BaSrZr2O6 (#31) by mBJ -> computed VBM–CBM gap 4.42 eV
IrNiAs (#129), neutral iridium on the nickel site (Ir_Ni), 24 atoms/cell by PBE (remark: doubtful) -> N(E) within ~0.4 eV of E_F 0.341 states/eV per atom
BiSbSeTe2 (P2/m), sheet, 1 layer by HSE06 -> IP 5.45 eV
InSbSTe2 (R3m), Bi substituting for Te (6-fold site), 1 in 14 by LDA (remark: doubtful: it includes the strain energy of another functional's geometry) -> substitution energy E_sub 0.88 eV
HfZrSe2Te2 (#6), freestanding sheet, 1-layer by PBE+D3(BJ) -> N(E) within ~0.2 eV of E_F 0.209 states/eV per atom
PtAuIn4 (#166) by PBEsol -> N(E) within ~0.4 eV of E_F 0.367 states/eV per atom
CdZn2Se3 (11-20) (#156), slab thickness = 6.1 Å by LDA -> electron affinity (EA) 4.13 eV
Si3GeSn2 (P3m1), neutral Si-on-Ge antisite, 24-atom cell by PBEsol -> N(E) within ~0.4 eV of E_F 0.090 states/eV per atom
A-type yttrium sesquioxide (0001) (#164), slab thickness = 5.8 Å by LDA (VWN) (remark: doubtful: it includes the strain energy of another functional's geometry) -> surface formation energy 1.12 J/m2 [experiment: Y2O3 (cubic, Ia-3): mean surface energy = 1.66 J/m² (surface enthalpy)]
SnGeSb4Se8, freestanding sheet by PBE+D3(BJ) (remark: doubtful) -> electron affinity (EA) 5.37 eV
Zr2N2ClBr (#160) by PET-OMat-S+D3(BJ) (machine-learned potential) -> volume 17.8 Å³ per atom
HfSSe (#10) by PBE+D3(BJ) -> a 5.957 Å, b-axis lattice constant 3.657 Å, unit cell dimension c 6.320 Å, volumetric mass density 6.985 g cm⁻³, average nearest-neighbour interatomic distance 2.580 Å, cell angle beta (conventional cell) 91.20 degrees